DFT results

Ti2NbZn6 (P6/mmm) / r2SCAN meta-GGA / states at the Fermi level 0.56 per eV per atom
TaNb6Mo2 (C2/m) / r2SCAN meta-GGA / colour CIELAB (L*) 80 / colour CIELAB (a*) 1 / colour CIELAB (b*) 0.00 / colour CIELAB (C*) 1
ZrTiSn (Pnma) / r2SCAN meta-GGA / magnetisation 0.21 T / spin polarisation at Fermi level -5 %
Sc5Hf2Zr4 (C2/m) / r2SCAN meta-GGA / plasma frequency 2.83 eV / rms Fermi velocity 2.42 ×10⁵ m/s / resistivity times mean free path 15.8 ×10⁻¹⁶ Ω m² / lowest plasma frequency 2.32 eV / highest plasma frequency 3.55 eV / resistivity times mean free path along best axis 10.8 ×10⁻¹⁶ Ω m²
Ta2V2Mo3 (C2/m) / r2SCAN meta-GGA / shear modulus 66.4 GPa / Young's modulus 182 GPa / Poisson ratio 0.37 / density 11.4 g/cm³ / hydrostatic bulk modulus 227 GPa / universal anisotropy index 0.66
Fe2CoNi3 (Cmmm) / r2SCAN meta-GGA / site moments (Fe) 3.05 μB / site moments (Co) 1.92 μB
Ag2GaBO4 (I-4) / r2SCAN meta-GGA / gap slope with pressure 3.7 meV/GPa / calculated gap slope with log volume -0.56 eV / calculated least direct gap slope with log volume -1.00 eV / hydrostatic bulk modulus 152 GPa
NaBaAlF6 (Pna21) / r2SCAN meta-GGA / energy above hull 2 meV/atom / cohesive energy 5.18 eV/atom / density 4.02 g/cm³
Sr4Rh2Ga3 (C2/m) / r2SCAN meta-GGA / permittivity at 633 nm (ε1) -4.8 / permittivity at 633 nm (ε2) 10
Sc2CrFe5B2 (P42_12) / r2SCAN meta-GGA / formation energy -0.10 eV/atom
ScMg2Pd2Zn2 (C2/m) / r2SCAN meta-GGA / interband ε2 (3 eV) 11 / interband ε2 (5 eV) 7.4
Co4PtAl5 (P4/mmm) / r2SCAN meta-GGA / states at Fermi level with spin-orbit coupling 0.26 per eV per atom / cohesive energy with spin-orbit coupling 4.78 eV/atom
MnRu5 (P-62m) / r2SCAN meta-GGA / nearest neighbours (Mn–Ru) 2.64 Å / nearest neighbours (Ru–Ru) 2.64 Å
Zr3PdPt2Zn2Al (Amm2) / r2SCAN meta-GGA / mean interband ε2 from 800 to 2500 nm 30
Ni5Pd4Pt (P4/mmm) / r2SCAN meta-GGA / formation energy 0.00 eV/atom
WCo2Pt (I-4m2) / r2SCAN meta-GGA / reflectance (450 nm) 62 % / reflectance (550 nm) 56 % / reflectance (633 nm) 55 % / reflectance (650 nm) 56 %
NiCr2TiO6 (R3) / r²SCAN+U / bulk over shear modulus 2.07 / longitudinal sound speed 8.40 km/s / transverse sound speed 4.55 km/s / mean sound speed 5.08 km/s / Debye temperature 704 K / minimum lattice thermal conductivity 2.1 W/(m K)
CaOs2O6 (P-31m) / r2SCAN meta-GGA / electron mass (in the ab plane) 4.0 m_e / electron mass (along c) 3.2 m_e
Na2NiNpO6 (I4/mmm) / r²SCAN+SOC / spin magnetisation 0.10 T
LaY4Ag5 (P4/mmm) / r2SCAN meta-GGA / reflectance (450 nm) 42 % / reflectance (550 nm) 39 % / reflectance (633 nm) 53 % / reflectance (650 nm) 55 %
Sc4Bi2SbSe (P2/m) / r²SCAN+rVV10 / electrons per atom (filled shells, Sb 5s) 1.6 / band centre from the Fermi level (filled shells, Sb 5s) -10.03 eV / electrons per atom (filled shells, Sb 5p) 4.0 / band centre from the Fermi level (filled shells, Sb 5p) -3.12 eV / electrons per atom (filled shells, Se 4p) 4.8 / band centre from the Fermi level (filled shells, Se 4p) -4.87 eV
Tl3HoSc2Se6 (C2/m) / r²SCAN+rVV10 / nearest neighbours (Sc–Se) 2.72 Å / nearest neighbours (Ho–Se) 2.82 Å / nearest neighbours (Tl–Se) 3.22 Å
Sc3Ru2In3 (P-62m) / r2SCAN meta-GGA / mean Bader charge (Sc) 1.49 e / mean Bader charge (Ru) -1.60 e / mean Bader charge (In) -0.42 e
Sr2Pt3AgAs4 (P-4m2) / r2SCAN meta-GGA / width of hyperbolic range 0.00 eV / mean interband ε2 from 800 to 2500 nm 31